formula  symmetry  system  functional  remark  result
C10F8N2  P21/c  -  DD-r²SCANH  -  calculated smallest direct gap 6.044 eV
cubic ZrFeRhIn  F-43m, cubic  -  HSE  doubtful  calculated smallest direct gap 0.667 eV
monoclinic Cs2HgSnS4  C2, monoclinic  -  HSE  -  calculated smallest direct gap 2.883 eV; hole eff. mass (directional harmonic avg.) 2.344 mₑ
trigonal Pt3SSe5  P31m, trigonal  uniaxial [11-20] strain of +1.5%  MN12-SX  -  calculated smallest direct gap 0.361 eV